At the r²SCAN level, Na on Sn's site next to a vacancy of O in alpha-SnO (space group P4/nmm) (charge +1) (remark: such values missed their lab check, which had only other elements) shows an initial-state Sn 3d core-level binding energy shift relative to the pristine crystal, averaged over 2 atoms at 4.7 Å from the defect center (higher value of 2 inequivalent site types at that distance) of 0.18 eV, an initial-state ΔBE(Sn 3d) vs. defect-free crystal (single atom at r = 5.4 Å from defect center) of 0.32 eV and an initial-state ΔBE(Sn 3d) vs. defect-free crystal (single atom at r = 5.5 Å from defect center) of 0.27 eV.